{"compound": "TiSiC2", "space_group": "P63mc", "method": "GGA-PBE", "remark": "doubtful", "hole effective mass (harmonic mean over directions) [m₀]": 0.598}
{"compound": "AgCuCo2F6", "space_group": "P21/m", "method": "PBE+U", "magnetic moment [μ_B/atom]": 0.00}
{"compound": "Pb2HfTiO6", "space_group": "Pmm2", "method": "GGA-PBE", "remark": "doubtful: it includes the strain energy of another functional's geometry", "formation energy from the elements [eV atom⁻¹]": -2.44}
{"compound": "TaWCo6", "space_group": "P-6m2", "system": "+1.5% biaxial strain in the (0001) plane, other dimensions held", "method": "MACE-MPA-0 (machine-learned potential)", "total energy per atom referenced to zero strain [meV per atom]": 9.383, "⟨σ∥⟩ (tension positive) [GPa]": 8.153}